Computed values

r2SCAN+rVV10 gives orthorhombic Ca2RuO3Cl (space group Pmc2_1) (remark: the magnetic order is undecided) a maximum magnetic moment on an individual atom of 0.58 μB, a spontaneous magnetization of 0.12 T, a Fermi-level spin polarization magnitude of 100 % and a FM stabilisation energy against the most favourable competing order of 1 meV per magnetic atom. r2SCAN meta-GGA gives orthorhombic scandium copper silicide Sc3Cu4Si4 (space group Immm) a total magnetic moment per atom of 0.00 μ_B/atom.